Task: estimate the DFT (PBEsol) result for neutral zirconium on the vanadium site (Zr_V) in zirconium vanadium oxide (ZrVO4) (space group #13) (24-site supercell, all Δμ = 0 relative to the elemental phases).
Answer: defect formation energy -2.42 eV

Q: What does DFT (PBEsol) give for a neutral Te vacancy (site 1 of 2) in a sheet of CuAlTe2 (36-atom cell, from the pure elements)?
A: The defect formation energy is 1.52 eV.

Task: estimate the vdW-DF-cx result for the (0001) face of Co-Ni-Al compound CoNi2Al4 (space group #166) (6.5 Å slab).
Answer: average DOS within approximately ±0.2 eV of the Fermi level 0.277 states/eV per atom

Task: estimate the mBEEF result for the Mg-Sc-In compound MgSc2In (space group #63).
Answer: average DOS within approximately ±0.4 eV of the Fermi level 0.722 states/eV per atom